a freestanding (1̄11)-oriented monoclinic ZrO₂ (P21/c) thin film with a thickness of 6 cation layers (bare, doped with 2 N for O and 1 O vacancy per 44 Å² cell, dopants in the outermost cation layer) was studied in r2SCAN+rVV10 (remark: not checked against measurements; the k-mesh can miss a band edge), where its ionization energy of the surface near the dopants equals 5.85 eV, its ionization energy I of the face farther from the dopants equals 6.75 eV, its depth of the conduction band minimum below the vacuum level of the face near the dopants equals 2.05 eV, its E_vac − E_CBM at the far surface equals 2.95 eV and its computed bandgap energy (counting any surface states) equals 3.80 eV.
a free-standing (101) slab of polar orthorhombic (Pca21) Hf₀.₅Zr₀.₅O₂ with 8 cation layers ([001] polar axis, layer-by-layer Hf/Zr ordering, biaxial strain ε = +1.5%, adsorbate-free) was studied in r2SCAN+rVV10 (remark: not checked against measurements; it may have no barrier to the lower form; only metastable; the k-mesh can miss a band edge), where its ionization potential (IP) on the positive-polarization side equals 5.04 eV, its IP (P⁻ surface) equals 6.68 eV, its depth of the conduction band minimum below the vacuum level of the positive polar face equals 1.85 eV, its χ (P⁻ surface) equals 3.49 eV and its computed bandgap energy (counting any surface states) equals 3.19 eV.
a free-standing (001) slab of polar orthorhombic (Pca21) HfO₂ with 6 cation layers (P along c, 1 F⁻ adsorbed on the P+ surface and 1 F substituting for O on the P− surface per 26 Å²) was studied in HSE06 on r2SCAN+rVV10 geometries (remark: not checked against measurements; the k-mesh can miss a band edge), where its ionization potential (IP) on the positive-polarization side equals 7.22 eV, its IP (P⁻ surface) equals 8.16 eV, its depth of the conduction band minimum below the vacuum level of the positive polar face equals 2.08 eV, its χ (P⁻ surface) equals 3.02 eV and its computed bandgap energy (counting any surface states) equals 5.14 eV.